Computed values

Formula & Case & Theory & Remark & Quadrupolar coupling constant CQ of ¹¹⁵In [MHz] \\
\hline
cubic indium(III) oxide & Os dopant on an In site, charge +3, spin 1, on the In site with 6 O at a mean 2.19 Å, about C2 symmetry, nucleus: In with 6 O at 2.08 to 2.43 Å, 3.43 Å from the atom with the most spin, mean of 2 alike & r2SCAN on HSE06 geometries & the sign means little, as η is near 1 & -61.8 \\